Computed values

HISS run on wurtzite GaN [P63mc], S on N's site next to a vacancy of Ga, net spin 1 μB at charge -1 and 0 μB at charge -2 (remark: this method missed its lab check) finished: transition level above valence band (-1/-2) = 2.34 eV, transition level below conduction band (-1/-2) = 1.72 eV
r2SCAN+rVV10 run on Si on Sn's site in free-standing monolayer SnS (puckered) (remark: the same atoms are lower as another defect; one charge is never the lowest in HSE06 (negative U); such values missed their lab check) finished: transition level above valence band (0/-1) = 2.16 eV, transition level below conduction band (0/-1) = -0.29 eV, transition level relative to the vacuum level (0/-1) = -2.80 eV
r2SCAN+rVV10 run on free-standing 1T-PtSe2 monolayer with Mn at the Pt site (remark: such values missed their lab check) finished: transition level above valence band (0/-1) = 1.51 eV, transition level below conduction band (0/-1) = 0.07 eV, transition level relative to the vacuum level (0/-1) = -4.44 eV, transition level above valence band (-1/-2) = 2.34 eV, transition level below conduction band (-1/-2) = -0.77 eV, transition level relative to the vacuum level (-1/-2) = -3.61 eV
r2SCAN+rVV10 run on Cl on N's site beside a vacancy of N in free-standing monolayer h-BN (remark: such values missed their lab check) finished: transition level above valence band (+2/+1) = -1.84 eV, transition level relative to the vacuum level (+2/+1) = -7.88 eV, transition level above valence band (+1/0) = 0.80 eV, transition level relative to the vacuum level (+1/0) = -5.24 eV, transition level above valence band (0/-1) = 3.17 eV, transition level relative to the vacuum level (0/-1) = -2.88 eV
DFT-HSE06 run on rhombohedral LaAlO3 [R-3c], Mg on Al's site next to Si on Al's site, in its lowest form at each charge (remark: not checked against measurements) finished: transition level above valence band (+2/+1) = 0.12 eV
DFT-r2SCAN run on magnesium interstitial in hydrogenated SiCN glass, 21 at.% hydrogen, cell average, taking the minimum-energy configuration from each cell (remark: not checked against measurements; the glass is a bond-switching model; the guest binds to a flaw of the glass in some cells; a charge between them is left out, as it didn't stay on the guest) finished: transition level above valence band (+2/0) = 1.07 eV
DD-RSH-CAM run on GaAl3P4 [P-43m], H on P's site, an ordered alloy finished: transition level above valence band (+2/0) = 1.11 eV, transition level below conduction band (+2/0) = 1.34 eV
r2SCAN+rVV10 + spin-orbit coupling run on free-standing 1T-SnS2 monolayer with N at the S site (remark: such values missed their lab check) finished: transition level above valence band (+2/0) = -0.12 eV, transition level below conduction band (+2/0) = 2.08 eV, transition level relative to the vacuum level (+2/0) = -7.23 eV
DFT-r2SCAN run on ordered Hf0.5Zr0.5O2 [No. 7], pair made of a N dopant on an O site and an Y dopant on a Zr site, atomically ordered alloy, global-minimum geometry for each charge state q (remark: not checked against measurements) finished: transition level above valence band (+2/+1) = 0.91 eV, pressure coefficient of the transition level's height above the valence band (+2/+1) = -3 meV/GPa, pressure coefficient of the transition level's depth below the conduction band (+2/+1) = 16 meV/GPa
DD-RSH-CAM run on tetragonal hafnium oxide, Rh dopant on a Hf site (remark: less sure for a partly filled d or f shell) finished: transition level above valence band (+2/0) = 2.35 eV, transition level below conduction band (+2/0) = 5.00 eV, transition level above valence band (0/-1) = 2.95 eV, transition level below conduction band (0/-1) = 4.40 eV, transition level above valence band (-1/-2) = 3.40 eV, transition level below conduction band (-1/-2) = 3.94 eV
r2SCAN with HSE06 band edges run on orthorhombic perovskite lead zirconate [No. 55], interstitial Mn (remark: a lower state may be missing; less sure for a partly filled d or f shell; a charge may not be stable; an unsure finite-size correction; the host's gap is unsure) finished: transition level above valence band (-4/-5) = 3.78 eV, transition level below conduction band (-4/-5) = 0.08 eV
DFT-r2SCAN run on diamond cubic Si [Fd-3m], B on Si's site next to Te on Si's site, net spin 0 μB at charge +1 and 1 μB at charge 0 (remark: depends on the cell's size; this method missed its lab check) finished: transition level above valence band (+1/0) = 0.69 eV, transition level below conduction band (+1/0) = 0.08 eV
r2SCAN with HSE06 band edges run on Ga3AlP4 [P-43m], Rh on Ga's site, an ordered alloy (remark: less sure for a partly filled d or f shell; a charge may not be stable) finished: transition level above valence band (-1/-2) = 2.04 eV, transition level below conduction band (-1/-2) = 0.24 eV
DFT-HSE06 run on w-aluminum nitride, pair made of a Ca dopant on an Al site and a Mg dopant on an Al site, lowest-energy structure taken separately for each charge (remark: the spin is unsure; its two charges lie on unlike sites or axes; not checked against measurements) finished: transition level above valence band (0/-1) = 0.92 eV, pressure coefficient of the transition level's height above the valence band (0/-1) = 0 meV/GPa, pressure coefficient of the transition level's depth below the conduction band (0/-1) = 44 meV/GPa
DD-r2SCAN run on alpha-Al2O3 [R-3c], Mg on Al's site next to interstitial Cu, in its lowest form at each charge (remark: not checked against measurements) finished: transition level above valence band (+1/0) = 4.63 eV, pressure coefficient of the transition level's height above the valence band (+1/0) = -1 meV/GPa, pressure coefficient of the transition level's depth below the conduction band (+1/0) = 51 meV/GPa
DFT-HSE06 run on bixbyite In2O3 [Ia-3], Mo on In's site next to a vacancy of In, on the In site with 6 O neighbours at a mean 2.18 Å and the In site with 6 O neighbours at a mean 2.19 Å, net spin 1 μB at charge +1 and 0 μB at charge 0 (remark: one charge is never the lowest (negative U)) finished: transition level above valence band (+1/0) = 1.04 eV, transition level below conduction band (+1/0) = 1.57 eV